Calculated properties

[r2SCAN+U] monoclinic MnPdO₄ (space group P2₁/c, no. 14): bulk over shear modulus = 1.88, longitudinal sound speed = 7.68 km/s, transverse sound speed = 4.28 km/s, mean sound speed = 4.77 km/s, Debye temperature = 662 K, minimum lattice thermal conductivity = 2.0 W/(m K)
[r2SCAN+U] rhombohedral MnSiF₆ (manganese hexafluorosilicate) (space group R-3, no. 148): bulk over shear modulus = 0.93, longitudinal sound speed = 4.36 km/s, transverse sound speed = 2.89 km/s, mean sound speed = 3.17 km/s, Debye temperature = 412 K, minimum lattice thermal conductivity = 1.1 W/(m K)
[r2SCAN] monoclinic La₈PtZn₂ (space group C2/m, no. 12) (remark: metallic, and in good metals electrons carry most of the heat): bulk over shear modulus = 2.98, longitudinal sound speed = 2.81 km/s, transverse sound speed = 1.35 km/s, mean sound speed = 1.52 km/s, Debye temperature = 145 K, minimum lattice thermal conductivity = 0.31 W/(m K)
[r2SCAN] tetragonal Ca₂AgZn₄Ge₃ (space group P-4m2, no. 115) (remark: metallic, and in good metals electrons carry most of the heat): bulk over shear modulus = 1.94, longitudinal sound speed = 4.52 km/s, transverse sound speed = 2.50 km/s, mean sound speed = 2.79 km/s, Debye temperature = 311 K, minimum lattice thermal conductivity = 0.74 W/(m K)